Simulation summary

Within r²SCAN, Mn6N2SnZn (P4/mmm, no. 123) ([100] axis strained by +3%, remaining dimensions unchanged) is found to have a theoretical band gap E_g of 0.00 eV.
Within HSE06+D3, AlGaS3 (Cmc2_1, no. 36) (-2.25% isotropic strain within the (010) plane) is found to have a theoretical lowest direct band-gap energy E_dir of 3.932 eV, an E_strained − E_unstrained of 12.55 meV/atom and a direction-averaged in-plane stress σ_ip (positive for tension) of -4.577 GPa.
AsBGaN (Cmm2, no. 35) was studied in rVV10 (remark: without LO-TO splitting), where its maximum zone-center phonon frequency (no LO-TO splitting) equals 1168 cm⁻¹.
Within MACE-MPA-0 (machine-learned potential), MnGe (P213) (-3% uniaxial strain along [001]) is found to have a cell volume per atom of 13.2 Å³ per atom.